compound	theory	remark	result
amorphous Si0.79Ti0.16Mg0.05O1.95	r2SCAN meta-GGA	a learned potential made the glass	static relative permittivity 4.71
amorphous Hf0.46Al0.37Nb0.17O1.9	r2SCAN+rVV10	a learned potential made the glass	gravimetric density 6.661 g cm⁻³; E 143 GPa; mean coordination of the cations 5.71; mean bond length 1.998 Å; energy of formation from the elements -3.38 eV atom⁻¹
amorphous Si0.63Al0.37OxNy (N/(N+O) = 0.45)	r2SCAN with HSE06's shift	a learned potential made the glass	computed Tauc bandgap Eg 5.13 eV; n (λ = 633 nm) 1.791
amorphous Si65Ca35 oxynitride with 29% N	r2SCAN with HSE06's shift	a learned potential made the glass	computed Tauc bandgap Eg 5.47 eV; n (λ = 633 nm) 1.735
amorphous In0.38Sn0.33Mg0.15Zn0.14O1.52	r2SCAN with HSE06's shift	a learned potential made the glass	n (λ = 633 nm) 2.053
amorphous Ge44Se33Si23	r2SCAN with HSE06's shift	a learned potential made the glass; this method failed a lab check: Tauc gap, between like materials	computed Tauc bandgap Eg 0.892 eV
amorphous Al0.91Mg0.09O1.455	r2SCAN with HSE06's shift	a learned potential made the glass	computed Tauc bandgap Eg 5.31 eV; n (λ = 633 nm) 1.675
amorphous Si58Mg42 oxynitride with 41% N	r2SCAN meta-GGA	a learned potential made the glass	static relative permittivity 8.99
amorphous B0.67Mg0.33O1.335	r2SCAN meta-GGA	a learned potential made the glass	static relative permittivity 6.25
amorphous Si0.68La0.26B0.06OxNy (N/(N+O) = 0.45)	r2SCAN with HSE06's shift	a learned potential made the glass	n (λ = 633 nm) 1.900
amorphous Al0.54Ta0.37Si0.09O1.915	HSE06 hybrid DFT	a learned potential made the glass	computed gap with tail states 4.96 eV
amorphous Ti0.39Ta0.35Sc0.26O2.045	r2SCAN meta-GGA	a learned potential made the glass	static relative permittivity 22.6
amorphous Ge11Ag6Se43Te40	r2SCAN with HSE06's shift	a learned potential made the glass	n (λ = 1550 nm) 4.191
amorphous As17Se71.5Si11.5	a learned potential	-	specific mass 3.818 g cm⁻³; number density 31.74 atoms/nm³; mean coordination number (MCN) 2.402
amorphous Ge35Sb15Se50	r2SCAN meta-GGA	a learned potential made the glass	static relative permittivity 23.7
amorphous In0.56Mg0.24Si0.2O1.48	r2SCAN meta-GGA	a learned potential made the glass	static relative permittivity 14.6